Calculated properties

oxygen vacancy in amorphous In–Ga–Zn–O (In:Ga:Zn = 2:1:3), number of atoms: 162, sample index: 3 | HSE (remark: a learned potential made the glass; not checked against measurements; the RPA puts such levels lower in energy; corrected for the glass's own relaxation) | Ec − E(+2/0), lowest-energy site for each charge state -0.64 eV
dissociative (e,2e) reaction of gas-phase WSCl leading to neutral WS and the Cl⁺ ion | B2GP-PLYP-D3(BJ)//ωB97X-D3(BJ) (remark: not checked against measurements; a ground state's spin is unsure; spin-contaminated) | 0 K thermochemical limit for the reaction 17.57 eV